BaPtZn3 (Imma, orthorhombic) / r2SCAN / Fermi-level density of states g(EF) in the presence of SOC 0.56 per eV per atom
V6SnSb (Amm2, orthorhombic) / r2SCAN / Fermi-level density of states g(EF) in the presence of SOC 0.65 per eV per atom
Ta2Ni2Pt (P4/mbm, tetragonal) / r2SCAN / Fermi-level density of states g(EF) in the presence of SOC 0.58 per eV per atom / atomisation energy per atom including spin-orbit effects 6.32 eV atom⁻¹
YCoSn3 (I4mm, tetragonal) / r2SCAN / Fermi-level density of states g(EF) in the presence of SOC 0.33 per eV per atom